4H-SiC [P63mc], B on Si's site next to Mg on Si's site, 4H polytype, charge +1, spin 1, on the quasi-cubic site of Si and the quasi-cubic site of Si, about C1 symmetry, nucleus: C with 3 Si at 1.85 to 1.87 Å and 1 Mg at 2.15 Å, with the most spin by PBEsol on HSE06 geometries => isotropic ¹³C hyperfine coupling a 12.2 MHz, axial ¹³C hyperfine coupling b (A∥ = a + 2b) 15.8 MHz, net spin on the atom (in its Voronoi cell) 0.351 electrons